Formula  Symmetry  Theory  Remark  E_form [eV/atom]
Hf6CdAg5  Cmm2  DFT (LDA)  doubtful: it includes the strain energy of another functional's geometry  -0.12
tetragonal PdTaTi2  No. 123  DFT-PBEsol  -  -0.34
hexagonal GePtY  No. 186  DFT-r2SCAN  doubtful  -1.18
trigonal AsGa4P2Sb  No. 156  DFT-r2SCAN  -  -0.36